When a substitutional Co impurity (Co_Si) in diamond cubic silicon in Fd-3m, No. 227 (charge -1, spin 1, about Cs symmetry, nucleus: Si with 4 Si at 2.34 to 2.36 Å, 3.9 Å from the atom with the most spin) is calculated with r2SCAN on HSE06 geometries (remark: the isotropic part lacks core polarization), the isotropic ²⁹Si hyperfine parameter A_iso is -10.8 MHz and the ²⁹Si anisotropic hyperfine parameter b (with A∥ = a + 2b) is -1.59 MHz.
When Zn incorporated on the Si sublattice (Zn_Si) in 4H-silicon carbide in P63mc, No. 186 (4H polytype, charge -1, spin 1/2, on the hexagonal site of Si, about Cs symmetry, nucleus: Si with 4 C at 1.86 to 1.90 Å, 1.86 Å from the atom with the most spin, mean of 2 alike) is calculated with HSE06 hybrid DFT (remark: the isotropic part lacks core polarization), the isotropic ²⁹Si hyperfine parameter A_iso is 26.5 MHz and the ²⁹Si anisotropic hyperfine parameter b (with A∥ = a + 2b) is -0.71 MHz.
We ran r2SCAN on HSE06 geometries on a N vacancy (V_N) in beta-silicon nitride (charge +2, spin 1/2, on the N site with 3 Si at a mean 1.73 Å, about Cs symmetry, nucleus: Si with 3 N at 1.68 Å, with the most spin) (remark: this charge is never the stable one; the isotropic part lacks core polarization) and found that its isotropic ²⁹Si hyperfine parameter A_iso is -112 MHz and its ²⁹Si anisotropic hyperfine parameter b (with A∥ = a + 2b) is -14.6 MHz.